formula	space group	theory	result
C12H32Se2Si4	P-1	r²SCAN+rVV10	electron density of states mass 1.5 m_e; effective density of conduction states at 300 K 4.5e+19 per cm³; distance to the next conduction band 0.32 eV; hole mass 6.9 m_e; hole density of states mass 9.6 m_e; effective density of valence states at 300 K 7.4e+20 per cm³
K2HgF5	C2/c	r²SCAN	electron density of states mass 15 m_e; effective density of conduction states at 300 K 1.4e+21 per cm³; distance to the next conduction band of its spin 0.00 eV; hole mass 2.6 m_e; hole density of states mass 8.4 m_e; effective density of valence states at 300 K 6.1e+20 per cm³
ThHTeBr	R3m	r²SCAN+rVV10	electron density of states mass 5.5 m_e; effective density of conduction states at 300 K 3.2e+20 per cm³; distance to the next conduction band 0.36 eV; hole mass 1.1 m_e; hole density of states mass 4.3 m_e; effective density of valence states at 300 K 2.2e+20 per cm³
Na2AgBi	Cmcm	r²SCAN+rVV10	electron density of states mass 0.34 m_e; effective density of conduction states at 300 K 4.9e+18 per cm³; distance to the next conduction band 0.12 eV; hole mass 0.49 m_e; hole density of states mass 0.55 m_e; effective density of valence states at 300 K 1e+19 per cm³